{"formula": "orthorhombic CrMnTi₂Zr₂", "sg": "Cmcm", "xc": "PBEsol", "density ρ [g cm⁻³]": 6.611, "mean nearest-neighbour distance [Å]": 2.574, "lattice parameter a [Å]": 5.544, "lattice constant b [Å]": 8.333, "unit cell dimension c [Å]": 8.375, "average nearest-neighbor distance around Mn (CN = 12) [Å]": 2.805}
{"formula": "tetragonal ordered Mg₀.₅Zn₀.₅Se", "sg": "I4̄2d", "case": "In at the Mg position, substituted fraction x = 1/8", "xc": "MACE-MPA-0 (machine-learned potential)", "substitution energy E_sub [eV]": 1.7}
{"formula": "monoclinic CdHgS₃SeZn₂", "sg": "Cm", "xc": "HSE06", "average nearest-neighbor distance around Hg (CN = 4) [Å]": 2.565, "average nearest-neighbor distance around Cd (CN = 4) [Å]": 2.547}
{"formula": "Pu3Ga", "sg": "Pm-3m", "case": "(111) surface, 7.7 Å film", "xc": "PET-OMat-S (machine-learned potential)", "remark": "not the ground state", "surface energy per unit area [J/m²]": 0.9}
{"formula": "orthorhombic Cu₂O₃Sr", "sg": "Cmmm", "case": "Ti at the Sr position, substituted fraction x = 1/6", "xc": "PBEsol", "remark": "doubtful", "substitution energy E_sub [eV]": 0.1}
{"formula": "monoclinic Ag₂SiTe₃", "sg": "Cc", "xc": "PBEsol", "remark": "doubtful: the gap is so narrow that the bands may be inverted", "m_h* (harmonic average over directions) [mₑ]": 0.195}
{"formula": "(110) tetragonal Si₂Y surface", "case": "slab thickness = 5.5 Å", "xc": "HSE06", "work function Φ [eV]": 3.9, "observed": "Si2Y (phase not stated): work function = 3.26 eV"}
{"formula": "(112̄0) hexagonal AuInSc surface", "sg": "P6̄m2", "case": "slab thickness = 9.3 Å", "xc": "MACE-MPA-0 (machine-learned potential)", "surface energy per unit area [J/m²]": 1.0}